DFT results

According to WC, Mg2ZnO3 (P-3m1, No. 164) (+1% biaxial strain in the (11-20) plane, other dimensions held) has a hole conductivity effective mass (directional harmonic mean) of 1.076 m_0.